DFT results

Calculations on a missing Zn atom (V$_{\mathrm{Zn}}$) in InGaZnO$_{4}$ in P2/m (Ga and Zn ordered in rows, charge +1, spin 1/2, about C1 symmetry, nucleus: In with 6 O at 2.15 to 2.25 Å, 3.97 Å from the atom with the most spin) with HSE (remark: the state is in doubt; the isotropic part lacks core polarization) yield an isotropic ¹¹⁵In hyperfine coupling a of -4.49 MHz and an axial ¹¹⁵In hyperfine coupling b (A∥ = a + 2b) of 0.27 MHz.

Calculations on a free-standing (110) film of 8 cation layers cut from monoclinic (P21/c) HfO2 (at +1.5% biaxial strain, bare) with one-shot HSE06 on r²SCAN+rVV10 orbitals and geometries (remark: not checked against measurements) yield a surface energy (mean of both faces, relative to the equally strained crystal) of 1.5 J/m², an energy relative to the bulk monoclinic (P21/c) phase without strain of 459.3 meV per cation and an energy of the equally strained crystal that it was cut from relative to the bulk monoclinic (P21/c) phase without strain of 11.6 meV per cation.

With ωB97X-D3(BJ), we obtain for the TS of the silylation GeCl$_{4}$(g) + SiH$_{2}$Cl$_{2}$(g) → GeCl$_{3}$SiHCl$_{2}$(g) + HCl(g) (singlet-state reaction) a magnitude of the imaginary frequency of 1188 cm-1, a Ge-H distance (additional bond between the two reactants) of 1.76 Å, a Ge-H Mayer bond order (additional bond between the two reactants) of 0.24, a Cl-Si distance (additional bond between the two reactants) of 3.43 Å, a Cl-Si Mayer bond order (additional bond between the two reactants) of 0.13 and a total Hirshfeld charge on the first reactant's atoms of -0.15 e.

With HSE06 ΔSCF on r²SCAN+rVV10 geometries, we obtain for a C atom (bonded to O and 2 C; C-O 1.32 Å, C-C 1.37 to 1.51 Å) of gaseous 2,2,6,6-tetramethyl-3,5-heptanedione (enol) (Hthd) (free gas-phase molecule) a core-level C 1s binding energy (from the vacuum level, calibrated to one measured line) of 292.37 eV and a core-level C 1s binding-energy shift (relative to C bonded to 4 H in gaseous CH4) of 1.52 eV.

With r²SCAN ΔSCF on r²SCAN+rVV10 geometries, we obtain for a C atom (bonded to H and 2 C, and to Mo of the surface; one of 2 alike) of intact adsorbed RuCp2 on adsorbate-free Mo(110) (coverage 0.89 × 10¹⁴ cm⁻²) (remark: its lab check passed, but had no case like this; partly dissociated, with a bond stretched by over 18%) a core-level C 1s binding energy (from the Fermi level, calibrated to one measured line) of 283.84 eV.

With r²SCAN+rVV10, we obtain for a 4-atom Sb cluster on Cu(111) (lowest form found, unreacted with the surface) (remark: this method missed its lab check) a binding energy per atom against isolated adatoms (positive if bound) of 0.28 eV, an energy to detach one atom as an isolated adatom of 0.38 eV, a binding energy per atom against free atoms (positive if bound) of 3.59 eV and an energy to split into adsorbed clusters of 2 and 2 atoms of 0.53 eV.

With rev-vdW-DF2, we obtain for the reaction cyclo[C(CC)CCCHCHCH]* → cyclo[C(C)CCCHCHCH]* + C* on Ru(10-15) (remark: not checked against measurements) a reaction energy (each species adsorbed separately) of -0.10 eV.

Calculations on off-center Cl on the Ti site in TiSi$_{2}$ in Cmcm with r²SCAN + defect scattering theory (remark: not checked against measurements) yield a residual resistivity in the dilute limit (averaged over directions) of 97.8 μΩ cm per at.%, a residual resistivity in the dilute limit (along a) of 70.8 μΩ cm per at.%, a residual resistivity in the dilute limit (along b) of 179 μΩ cm per at.% and a residual resistivity in the dilute limit (along c) of 43.8 μΩ cm per at.%.